Simulation summary

Pt2Bi3Sb in P21 by r2SCAN+rVV10 => formation energy per atom -0.33 eV atom⁻¹
hexagonal Co3InSn2 in No. 191 by PBEsol => formation energy per atom -0.10 eV atom⁻¹
ZrSeS in P3m1 by r2SCAN+rVV10 => formation energy per atom -1.68 eV atom⁻¹
Mn7Si3O14 in P21 by r2SCAN => formation energy per atom -2.34 eV atom⁻¹